First-principles data

[r²SCAN] Lu7MgAl7SiO24 [P1, #1]: magnetization M = 0.00 Bohr magnetons per atom
[r2SCAN+rVV10] Sr4Th8Sn3Bi4Sb5 [P63mc]: magnetization M = 0.00 Bohr magnetons per atom
[r²SCAN] CuCr2Cl6 [Cm]: magnetization M = 0.78 Bohr magnetons per atom
[r²SCAN] RbSbTeO6 [P-31c, #163]: magnetization M = 0.00 Bohr magnetons per atom